Relaxed structures from a DFT study of atomic Br adsorbed on Si-terminated Mo3Si(110) precovered with 7.4 Br per nm²

They can include metastable forms and reference structures, such as a clean host or a free molecule. Learned potentials proposed many of the starting structures, and made any amorphous part.

A slab (Br11Mo48Si24), relaxed in rev-vdW-DF2 with the first 32 atoms held:
83
Lattice="11.9807 0 0 -3.9936 11.2955 0 0 0 22.5" pbc="T T F"
Si 5.99 0 6
Si 9.984 1.412 6
Si 1.997 2.824 6
Si 5.99 4.236 6
Si -1.997 5.648 6
Si 1.997 7.06 6
Si 5.99 8.472 6
Si -1.997 9.884 6
Mo 0.499 0.706 6.865
Mo 3.494 0.706 6.865
Mo -0.499 3.53 6.865
Mo 8.486 3.53 6.865
Mo 4.493 6.354 6.865
Mo 7.488 6.354 6.865
Mo 0.499 9.178 6.865
Mo 3.494 9.178 6.865
Mo 7.987 0.706 7.729
Mo 5.99 2.118 7.729
Mo 3.994 3.53 7.729
Mo 1.997 4.942 7.729
Mo 0 6.354 7.729
Mo -1.997 7.766 7.729
Mo 7.987 9.178 7.729
Mo 5.99 10.589 7.729
Mo 1.498 2.118 8.594
Mo 10.483 2.118 8.594
Mo 6.489 4.942 8.594
Mo 9.485 4.942 8.594
Mo 2.496 7.766 8.594
Mo 5.491 7.766 8.594
Mo -1.498 10.589 8.594
Mo 1.498 10.589 8.594
Si 4.006 1.427 9.424
Si 7.973 2.841 9.425
Si 4.009 5.636 9.413
Si 7.995 7.078 9.415
Si -0.019 8.467 9.435
Si -3.986 11.289 9.418
Si 0.012 4.239 9.45
Si 3.996 9.898 9.458
Mo 9.442 0.653 10.341
Mo 6.543 0.788 10.335
Mo 2.564 3.608 10.331
Mo 1.459 6.302 10.326
Mo -1.447 6.405 10.329
Mo 6.522 9.27 10.313
Mo 5.427 3.43 10.413
Mo -2.537 9.108 10.375
Mo 2.004 0.724 11.104
Mo -0.026 2.114 11.096
Mo 9.988 3.532 11.148
Mo 8.011 4.964 11.119
Mo 5.993 6.366 11.079
Mo 3.981 7.763 11.144
Mo 1.993 9.148 11.106
Mo 0.011 10.597 11.114
Mo 7.654 2.289 12.043
Mo 3.608 5.165 12.037
Mo 8.365 7.556 12.037
Mo 7.564 10.785 12.035
Mo 0.413 4.878 12.064
Mo -0.383 7.864 12.065
Mo 4.452 10.477 12.117
Mo 4.296 1.839 12.209
Si 1.959 2.819 12.655
Si 6.037 4.291 12.727
Si 5.987 8.538 12.696
Si -1.961 9.918 12.742
Si 1.997 11.25 12.664
Si 9.987 1.401 12.861
Si -1.947 5.681 12.853
Si 1.964 7.05 12.859
Br 7.271 3.079 14.501
Br 4.531 5.137 14.496
Br 7.267 7.671 14.531
Br -0.673 8.829 14.534
Br -3.362 10.915 14.474
Br 1.045 3.779 14.562
Br 3.219 10.722 14.586
Br 4.098 1.591 14.731
Br 9.893 5.441 15.133
Br 2.219 7.351 15.141
Br 10.168 1.654 15.153

A slab (Br11Mo48Si24), relaxed in rev-vdW-DF2 with the first 32 atoms held:
83
Lattice="11.9807 0 0 -3.9936 11.2955 0 0 0 22.5" pbc="T T F"
Si 5.99 0 6
Si 9.984 1.412 6
Si 1.997 2.824 6
Si 5.99 4.236 6
Si -1.997 5.648 6
Si 1.997 7.06 6
Si 5.99 8.472 6
Si -1.997 9.884 6
Mo 0.499 0.706 6.865
Mo 3.494 0.706 6.865
Mo -0.499 3.53 6.865
Mo 8.486 3.53 6.865
Mo 4.493 6.354 6.865
Mo 7.488 6.354 6.865
Mo 0.499 9.178 6.865
Mo 3.494 9.178 6.865
Mo 7.987 0.706 7.729
Mo 5.99 2.118 7.729
Mo 3.994 3.53 7.729
Mo 1.997 4.942 7.729
Mo 0 6.354 7.729
Mo -1.997 7.766 7.729
Mo 7.987 9.178 7.729
Mo 5.99 10.589 7.729
Mo 1.498 2.118 8.594
Mo 10.483 2.118 8.594
Mo 6.489 4.942 8.594
Mo 9.485 4.942 8.594
Mo 2.496 7.766 8.594
Mo 5.491 7.766 8.594
Mo -1.498 10.589 8.594
Mo 1.498 10.589 8.594
Si 4.002 1.431 9.415
Si 7.968 2.82 9.435
Si 4.002 5.641 9.418
Si 8 7.074 9.424
Si -0.014 8.489 9.425
Si -3.978 11.283 9.413
Si 0.002 4.251 9.459
Si 4.006 9.887 9.45
Mo 9.446 0.654 10.326
Mo 6.54 0.757 10.329
Mo 2.529 3.622 10.313
Mo 1.455 6.301 10.341
Mo -1.444 6.436 10.335
Mo 6.557 9.256 10.331
Mo 5.45 3.461 10.375
Mo -2.56 9.078 10.413
Mo 2 0.718 11.079
Mo -0.012 2.115 11.144
Mo 9.98 3.5 11.106
Mo 7.998 4.95 11.114
Mo 5.997 6.371 11.104
Mo 3.968 7.762 11.096
Mo 2.001 9.18 11.148
Mo 0.024 10.612 11.119
Mo 4.371 1.908 12.037
Mo 3.57 5.137 12.035
Mo -0.334 7.936 12.043
Mo 7.601 10.813 12.037
Mo 7.604 2.216 12.065
Mo 0.458 4.83 12.117
Mo 4.407 10.526 12.064
Mo 8.29 7.486 12.209
Si 1.994 2.891 12.696
Si 6.026 4.271 12.742
Si 9.984 5.602 12.664
Si 5.953 8.466 12.655
Si -1.95 9.939 12.727
Si 6.04 0.033 12.853
Si 9.951 1.403 12.859
Si 2 7.049 12.861
Br 3.273 2.023 14.531
Br 7.313 3.182 14.533
Br 4.624 5.267 14.475
Br -0.716 8.728 14.501
Br -3.457 10.785 14.496
Br -0.774 5.075 14.587
Br 5.038 9.427 14.562
Br 8.092 7.239 14.731
Br 10.205 1.704 15.141
Br 1.906 11.089 15.133
Br 2.18 7.302 15.153

A slab (Br11Mo48Si24), relaxed in rev-vdW-DF2 with the first 32 atoms held:
83
Lattice="11.9807 0 0 -3.9936 11.2955 0 0 0 22.5" pbc="T T F"
Si 5.99 0 6
Si 9.984 1.412 6
Si 1.997 2.824 6
Si 5.99 4.236 6
Si -1.997 5.648 6
Si 1.997 7.06 6
Si 5.99 8.472 6
Si -1.997 9.884 6
Mo 0.499 0.706 6.865
Mo 3.494 0.706 6.865
Mo -0.499 3.53 6.865
Mo 8.486 3.53 6.865
Mo 4.493 6.354 6.865
Mo 7.488 6.354 6.865
Mo 0.499 9.178 6.865
Mo 3.494 9.178 6.865
Mo 7.987 0.706 7.729
Mo 5.99 2.118 7.729
Mo 3.994 3.53 7.729
Mo 1.997 4.942 7.729
Mo 0 6.354 7.729
Mo -1.997 7.766 7.729
Mo 7.987 9.178 7.729
Mo 5.99 10.589 7.729
Mo 1.498 2.118 8.594
Mo 10.483 2.118 8.594
Mo 6.489 4.942 8.594
Mo 9.485 4.942 8.594
Mo 2.496 7.766 8.594
Mo 5.491 7.766 8.594
Mo -1.498 10.589 8.594
Mo 1.498 10.589 8.594
Si 4 1.429 9.419
Si 7.979 2.826 9.415
Si 3.998 5.656 9.427
Si 8.008 7.067 9.416
Si 0.001 8.469 9.414
Si 3.995 9.897 9.447
Si 7.981 11.284 9.436
Si 0.009 4.249 9.456
Mo 9.454 0.66 10.338
Mo 6.55 0.793 10.332
Mo 2.521 3.623 10.319
Mo -1.409 6.41 10.324
Mo 6.516 9.248 10.327
Mo 5.434 3.448 10.366
Mo 1.45 6.274 10.381
Mo -2.556 9.106 10.357
Mo 1.993 0.707 11.078
Mo 7.983 4.942 11.078
Mo 6.002 6.389 11.106
Mo 4.001 7.78 11.143
Mo 2.001 9.165 11.1
Mo 0.006 10.599 11.095
Mo -0.005 2.12 11.156
Mo 9.989 3.524 11.156
Mo 3.577 5.124 12.03
Mo 8.317 7.6 12.026
Mo -0.335 7.928 12.034
Mo 4.371 1.886 12.073
Mo 7.638 2.316 12.063
Mo 4.443 10.487 12.074
Mo 7.542 10.731 12.061
Mo 0.368 4.748 12.292
Si 5.983 0.005 12.678
Si 1.995 2.819 12.677
Si 6.017 4.289 12.714
Si -1.992 5.652 12.668
Si -1.979 9.919 12.724
Si 2.028 7.091 12.837
Si 9.977 1.383 12.865
Si 6 8.536 12.854
Br 3.223 1.978 14.549
Br 4.577 5.124 14.474
Br 8.825 6.532 14.517
Br -0.559 8.895 14.491
Br -3.446 10.7 14.529
Br 7.246 2.996 14.567
Br 3.265 10.723 14.567
Br 0.277 4.654 14.802
Br 10.26 1.726 15.121
Br 2.311 7.42 15.09
Br 5.877 8.337 15.144

A slab (Br11Mo48Si24), relaxed in rev-vdW-DF2 with the first 32 atoms held:
83
Lattice="11.9807 0 0 -3.9936 11.2955 0 0 0 22.5" pbc="T T F"
Si 5.99 0 6
Si 9.984 1.412 6
Si 1.997 2.824 6
Si 5.99 4.236 6
Si -1.997 5.648 6
Si 1.997 7.06 6
Si 5.99 8.472 6
Si -1.997 9.884 6
Mo 0.499 0.706 6.865
Mo 3.494 0.706 6.865
Mo -0.499 3.53 6.865
Mo 8.486 3.53 6.865
Mo 4.493 6.354 6.865
Mo 7.488 6.354 6.865
Mo 0.499 9.178 6.865
Mo 3.494 9.178 6.865
Mo 7.987 0.706 7.729
Mo 5.99 2.118 7.729
Mo 3.994 3.53 7.729
Mo 1.997 4.942 7.729
Mo 0 6.354 7.729
Mo -1.997 7.766 7.729
Mo 7.987 9.178 7.729
Mo 5.99 10.589 7.729
Mo 1.498 2.118 8.594
Mo 10.483 2.118 8.594
Mo 6.489 4.942 8.594
Mo 9.485 4.942 8.594
Mo 2.496 7.766 8.594
Mo 5.491 7.766 8.594
Mo -1.498 10.589 8.594
Mo 1.498 10.589 8.594
Si 3.995 1.426 9.447
Si 7.981 2.813 9.436
Si 0.007 4.253 9.419
Si 3.985 5.65 9.415
Si 0.005 8.48 9.427
Si 4.014 9.891 9.416
Si -3.993 11.293 9.414
Si 7.995 7.073 9.455
Mo 6.516 0.777 10.327
Mo 5.461 3.484 10.338
Mo 2.556 3.618 10.332
Mo -1.472 6.447 10.316
Mo 6.577 9.235 10.324
Mo 9.425 0.634 10.357
Mo 1.44 6.272 10.366
Mo -2.544 9.096 10.382
Mo 2 0.693 11.099
Mo 0.005 2.127 11.096
Mo 9.98 3.531 11.078
Mo 3.989 7.766 11.078
Mo 2.008 9.213 11.105
Mo 0.007 10.603 11.142
Mo 7.982 4.945 11.157
Mo 5.995 6.348 11.156
Mo -0.418 7.945 12.028
Mo 4.324 10.424 12.025
Mo 7.651 10.752 12.033
Mo 4.442 2.014 12.073
Mo 7.543 2.259 12.061
Mo 0.377 4.71 12.072
Mo 3.644 5.141 12.066
Mo 8.356 7.57 12.293
Si 10.002 1.447 12.724
Si 1.99 2.828 12.676
Si -1.996 5.644 12.677
Si 2.023 7.112 12.712
Si 5.996 8.476 12.666
Si -1.966 9.914 12.837
Si 6 0.064 12.853
Si 5.984 4.206 12.865
Br 11.422 0.417 14.492
Br 8.536 2.228 14.528
Br 0.59 7.947 14.471
Br 4.831 9.35 14.517
Br 3.265 2.247 14.566
Br -0.769 4.801 14.55
Br 3.25 5.81 14.57
Br 8.264 7.477 14.801
Br 6.27 4.55 15.12
Br -1.681 10.239 15.09
Br 1.885 11.161 15.144

A slab (Br11Mo48Si24), relaxed in rev-vdW-DF2 with the first 32 atoms held:
83
Lattice="11.9807 0 0 -3.9936 11.2955 0 0 0 22.5" pbc="T T F"
Si 5.99 0 6
Si 9.984 1.412 6
Si 1.997 2.824 6
Si 5.99 4.236 6
Si -1.997 5.648 6
Si 1.997 7.06 6
Si 5.99 8.472 6
Si -1.997 9.884 6
Mo 0.499 0.706 6.865
Mo 3.494 0.706 6.865
Mo -0.499 3.53 6.865
Mo 8.486 3.53 6.865
Mo 4.493 6.354 6.865
Mo 7.488 6.354 6.865
Mo 0.499 9.178 6.865
Mo 3.494 9.178 6.865
Mo 7.987 0.706 7.729
Mo 5.99 2.118 7.729
Mo 3.994 3.53 7.729
Mo 1.997 4.942 7.729
Mo 0 6.354 7.729
Mo -1.997 7.766 7.729
Mo 7.987 9.178 7.729
Mo 5.99 10.589 7.729
Mo 1.498 2.118 8.594
Mo 10.483 2.118 8.594
Mo 6.489 4.942 8.594
Mo 9.485 4.942 8.594
Mo 2.496 7.766 8.594
Mo 5.491 7.766 8.594
Mo -1.498 10.589 8.594
Mo 1.498 10.589 8.594
Si 0.007 0.002 9.446
Si 4.018 1.414 9.447
Si 7.98 2.804 9.411
Si -0.007 4.248 9.41
Si 3.979 5.631 9.433
Si 7.988 7.064 9.434
Si -0.016 8.475 9.419
Si 4.002 9.886 9.435
Mo 5.448 3.454 10.346
Mo 2.544 3.574 10.329
Mo 1.434 6.28 10.299
Mo -1.453 6.477 10.344
Mo 9.435 0.593 10.361
Mo 6.551 0.762 10.366
Mo -2.554 9.093 10.361
Mo 6.561 9.275 10.365
Mo 9.985 3.529 11.044
Mo 2 0.73 11.123
Mo 0.028 2.129 11.127
Mo 7.976 4.92 11.129
Mo 5.993 6.303 11.114
Mo 4 7.762 11.086
Mo 1.995 9.159 11.097
Mo -0.015 10.577 11.118
Mo 0.413 4.777 12.008
Mo 3.591 5.021 12.05
Mo 7.609 2.318 12.05
Mo 4.409 10.372 12.146
Mo 4.354 1.995 12.155
Mo 8.371 7.548 12.194
Mo -0.303 7.998 12.204
Mo 7.549 10.791 12.2
Si 9.972 5.619 12.64
Si 5.991 8.332 12.607
Si 5.87 0.025 12.687
Si 10.022 1.51 12.659
Si 2.007 7.025 12.659
Si -1.959 9.88 12.697
Si 5.952 4.21 12.848
Si 2.009 2.896 12.873
Br 6.074 9.985 14.379
Br -0.84 4.846 14.483
Br 2.832 10.217 14.493
Br 8.661 2.095 14.556
Br 3.105 6.264 14.578
Br 4.613 1.478 14.676
Br 8.365 7.419 14.711
Br -0.151 8.203 14.722
Br -2.617 10.789 14.679
Br 6.227 4.648 15.082
Br 1.624 2.833 15.163

A slab (Br10Mo48Si24), relaxed in rev-vdW-DF2 with the first 32 atoms held:
82
Lattice="11.9807 0 0 -3.9936 11.2955 0 0 0 22.5" pbc="T T F"
Si 5.99 0 6
Si 9.984 1.412 6
Si 1.997 2.824 6
Si 5.99 4.236 6
Si -1.997 5.648 6
Si 1.997 7.06 6
Si 5.99 8.472 6
Si -1.997 9.884 6
Mo 0.499 0.706 6.865
Mo 3.494 0.706 6.865
Mo -0.499 3.53 6.865
Mo 8.486 3.53 6.865
Mo 4.493 6.354 6.865
Mo 7.488 6.354 6.865
Mo 0.499 9.178 6.865
Mo 3.494 9.178 6.865
Mo 7.987 0.706 7.729
Mo 5.99 2.118 7.729
Mo 3.994 3.53 7.729
Mo 1.997 4.942 7.729
Mo 0 6.354 7.729
Mo -1.997 7.766 7.729
Mo 7.987 9.178 7.729
Mo 5.99 10.589 7.729
Mo 1.498 2.118 8.594
Mo 10.483 2.118 8.594
Mo 6.489 4.942 8.594
Mo 9.485 4.942 8.594
Mo 2.496 7.766 8.594
Mo 5.491 7.766 8.594
Mo -1.498 10.589 8.594
Mo 1.498 10.589 8.594
Si 3.989 1.419 9.428
Si 7.972 2.84 9.433
Si 0.015 4.22 9.433
Si 3.998 5.641 9.428
Si 7.985 7.067 9.422
Si -0.011 8.458 9.45
Si 4.004 9.898 9.45
Si -3.991 11.288 9.421
Mo 9.438 0.643 10.339
Mo 6.535 0.792 10.317
Mo 1.452 6.268 10.316
Mo -1.451 6.416 10.338
Mo -2.532 9.094 10.318
Mo 6.525 9.261 10.318
Mo 5.393 3.438 10.371
Mo 2.594 3.623 10.371
Mo 2.001 0.71 11.107
Mo -0.031 2.1 11.097
Mo 9.984 3.53 11.143
Mo 8.018 4.96 11.097
Mo 5.986 6.35 11.106
Mo 3.989 7.765 11.148
Mo 1.996 9.177 11.077
Mo 0.004 10.59 11.148
Mo 7.627 2.252 12.032
Mo 0.36 4.811 12.032
Mo 8.395 7.591 12.047
Mo 7.58 10.763 12.046
Mo -0.448 7.893 12.123
Mo 4.441 10.461 12.123
Mo 4.301 1.847 12.236
Mo 3.685 5.213 12.237
Si 1.956 2.802 12.658
Si 6.031 4.259 12.658
Si 1.969 7.076 12.675
Si 5.997 8.545 12.706
Si -2.004 9.809 12.706
Si 2.023 11.279 12.673
Si 9.96 1.37 12.856
Si -1.972 5.691 12.857
Br 7.096 3.301 14.503
Br 0.89 3.761 14.502
Br 7.166 7.603 14.539
Br -3.172 10.75 14.541
Br 0.796 7.738 14.618
Br 3.198 10.62 14.617
Br 4.07 1.647 14.754
Br 3.916 5.41 14.755
Br 10.113 1.599 15.145
Br 9.855 5.46 15.146
